DFT results

Ti solute at the (101̄1)[12̄10] symmetrical tilt grain boundary in hcp Ru, 1 solute atom per 0.66 nm² by r²SCAN (remark: not checked against measurements) -> free-surface segregation energy from a substitutional site in bulk Ru (negative if bound) (solute at its most stable site on either fracture surface) -0.42 eV
amorphous In-Ga-Zn-O (In:Ga:Zn = 2:1:1), metal atom (of those within 4 Å) whose 1s level changes most at interstitial H (charge +1) by r²SCAN ΔSCF (remark: not checked against measurements; a learned potential made the glass; some sites include a lasting rearrangement of the glass) -> scatter (1σ) of the core-level In 3d binding-energy shift (over 17 sites where that is In) 0.31 eV
regular Si-O bond near the interface of SiO2 on the polar faces of GaN, 1.3 Å into the amorphous SiO2 from interface 1, the Ga face, (0001), of GaN against SiO2, total charge 0, reaction: Si-O + H2O → Si-OH + H-O by HISS (remark: one path at one site in one model; an end point may not be fully relaxed; the path dips below its end; the products have a lower arrangement; not checked against measurements) -> reaction energy (final less initial state) 0.25 eV
Si(111) covered by 1 ML Cl (one per top Si atom), etch step (*Si)2SiCl2 → the surface without it + SiCl2(g) (SiCl2 leaving; once the site has reacted with 1 HCl), 1.15 nm² supercell by RPBE//r²SCAN+rVV10 (remark: r2SCAN+rVV10 missed its lab check on desorption; includes the strain of a crowded layer) -> reaction energy (to the separated products) 0.20 eV, desorption energy of the gaseous product -0.22 eV
α-cristobalite SiO₂(101) with single silanols (one OH per surface Si) at 4.9 per nm², reaction O-WF5* + GeH4 → O-WHF4* + GeH3F (ligand swap with a co-reactant; following O-H* + WF6 → O-WF5* + HF; the grafted W is bonded to one O of the surface), 1.63 nm² supercell by r²SCAN+rVV10 -> length of the new W-H bond in the product 1.70 Å
amorphous In-Ga-Zn-O (In:Ga:Zn = 1:3:2), Ga atom (neighbours O at 1.82, 1.83 and 1.86 Å; nearest metal Ga at 3.03 Å; 1.84 Å from the defect) with the most spin in its sphere at an O vacancy (charge +1; the missing O was bonded to 3 Ga; nearest metals Ga at 1.7 Å, Ga at 1.8 Å, Ga at 1.9 Å, Zn at 3.5 Å and Zn at 3.5 Å) by HSE06 on r²SCAN geometries (remark: a learned potential made the glass; this form is never the stable one in HSE06) -> net s spin on the atom (in its PAW sphere) 0.056 electrons, net p spin on the atom (in its PAW sphere) 0.091 electrons, net d spin on the atom (in its PAW sphere) 0.012 electrons
free-standing ZrO₂ slab (parent phase: antipolar orthorhombic Pbca, orientation: (100), cation layers: 6), clean (2×1) slab, indexed to a 10.1 Å × 5.3 Å × 5.1 Å cell by r²SCAN+rVV10 (remark: not checked against measurements; the k-mesh can miss a band edge) -> electron affinity (from the bulk band edge, mean of both faces) 3.87 eV
near-interface O vacancy in the nitrided SiO₂/4H-SiC system on the polar (0001) and (000-1) faces, 2.3 Å into the amorphous SiO2 from interface 2, the C face, (000-1), of 4H-SiC against nitrided SiO2, at a site bonded to 2 Si, Fermi level at the VBM of 4H-SiC, against O2 molecules by r²SCAN (remark: one site in one model; not checked against measurements) -> formation energy (charge +1) 5.49 eV, formation energy (charge 0) 5.71 eV
gas-phase reaction Hf(NMe2)3(NiPr2) → Hf(NHiPr)(NMe2)3 + propene by ωB97M-V//PBE0-D3(BJ) (remark: not checked against measurements) -> reaction enthalpy at 298 K 71.9 kJ/mol, Gibbs energy of reaction at 298 K and 1 bar 13 kJ/mol, Gibbs energy of reaction at 500 K and 1 bar -27 kJ/mol, Gibbs energy of reaction at 700 K and 1 bar -68 kJ/mol
CuAu-I GaAlAs₂, Pt-for-Al substitution, atomically ordered alloy by HSE06 -> zero phonon line (electron capture at charge 0) 1.02 eV, relaxation energy (electron capture at charge 0) 0.18 eV, mean phonon energy (electron capture at charge 0) 25 meV, classical barrier to nonradiative capture (electron capture at charge 0) 1.00 eV, emission peak if radiative (electron capture at charge 0) 0.84 eV, emission width at 300 K (electron capture at charge 0) 0.23 eV
freestanding anatase (I41/amd) TiO₂ (001) slab with 6 cation layers, (2×2) surface cell of 57 Å², 8 H₂O adsorbed per side by one-shot HSE06 on r²SCAN+rVV10 orbitals and geometries (remark: not checked against measurements; some molecules are loosely bound and turn easily; sensitive to the arrangement of H; the k-mesh can miss a band edge) -> ionisation energy (mean of both faces) 6.99 eV
Al(CH₃)I₂ adsorbate on Al-terminated γ-TiAl (110) by optB88-vdW//rev-vdW-DF2 (remark: the same calculation in rev-vdW-DF2 missed its lab check on binding energies; some starts fell apart, so it may be short-lived) -> harmonic free energy of adsorption at 10 Pa (200 °C) -0.54 eV, harmonic free energy of adsorption at 10 Pa (300 °C) -0.26 eV, harmonic free energy of adsorption at 10 Pa (400 °C) 0.01 eV
amorphous Ta2O5 with 4.7 OH per nm², reaction O-[C4H12NSi]* + MoO2Cl2 → O-MoOCl2(O[C4H12NSi])* at a full inhibitor layer of bis(dimethylamino)dimethylsilane (bound by SiMe2(NMe2)2 + H* → SiC4H12N* + C2H7N; 3.1 per nm²), 1.27 nm² cell, gas at 10 Pa by transition-state theory on HSE06-D3(BJ)//r²SCAN+rVV10 (remark: not checked against measurements; one patch of a glass that a learned potential made; the product can fall back, so it assumes a further step that takes 1 s; the slab has a lower form; with estimated vibrations) -> log10 of the net rate per site in s⁻¹, ignoring competing reactions (250 °C) -15.0, log10 of the net rate per site in s⁻¹, ignoring competing reactions (400 °C) -13.0, log10 of the net rate per site in s⁻¹, ignoring competing reactions (550 °C) -13.2
Cl substituting for Si at the (103)[010] symmetric tilt grain boundary in C11b MoSi2, most stable site, one solute atom per 0.99 nm² by r²SCAN -> shortest Cl-Mo distance from the solute 2.48 Å, shortest Cl-Si distance from the solute 2.54 Å, Bader charge of the Cl solute -0.75 e, Voronoi volume of the Cl solute 14.6 Å³
GaAs (No. 216), intrinsic-type stacking fault on the (111) plane, p = 2×10²⁰ cm⁻³ by HSE06 on r²SCAN geometries (remark: not checked against measurements) -> fault energy 43.2 mJ/m²
a-Al₂O₃ (7.2 F/nm²), surface Al atom (bonded to F and 3 O, and to N of the adsorbate; 1.5 Å below the adsorbate-free surface's top heavy atom) beside intact adsorbed SiMe3(NMe2), surface concentration Γ = 0.90 nm⁻² by PBEsol ΔSCF on r²SCAN+rVV10 geometries (remark: its lab check passed, but had no case like this; one small patch, and a learned potential made the glass; the surface is metastable, as it has a lower form; its calibration, in a metal, may not carry over; a bond of the surface opens) -> core-level Al 2p3/2 binding energy (from the vacuum level of the adsorbate-free surface, calibrated to one measured line) 81.39 eV